formula & symmetry & system & method & result \\
\hline
cotunnite-type tin(II) chloride & Pnma & Bi-on-Sn substitution, 25% Bi substitution & r²SCAN+rVV10 & lattice parameter a 7.662 angstrom; b-axis length 4.595 angstrom; lattice constant c 9.234 angstrom; average bond length at the dopant site (7 nearest neighbors) 3.049 angstrom; relative change in volume per atom 3.963 % \\
MnScSi(100) & P4/nmm & 7.5-Å-thick slab & HSE06 & calculated band gap 0.00 eV \\
CuPd$_2$Sc & I4/mmm & - & MACE-MPA-0 (machine-learned potential) & G$_{VRH}$ 49.85 GPa; VRH-averaged elastic modulus E 132.5 GPa; C$_{11}$ 176.1 GPa; C$_{12}$ 108.7 GPa; C$_{13}$ 107.5 GPa; C$_{33}$ 163.0 GPa \\
Ru$_2$La$_3$ & R$\bar{3}$c & neutral Ar at an interstitial site, La-rich limit, 30-atom supercell & PBEsol & formation energy E$_f$ 2.28 eV \\